First-principles data

Ti3Ga2 [I4/mmm]; r²SCAN; V/N: 16 Å³ per atom
LiTaO2 [R3m]; r²SCAN; V/N: 10 Å³ per atom
ErMnGa [Pnma]; r²SCAN; V/N: 20 Å³ per atom
SnV2O5 [C2/c]; r²SCAN+U+rVV10; V/N: 11 Å³ per atom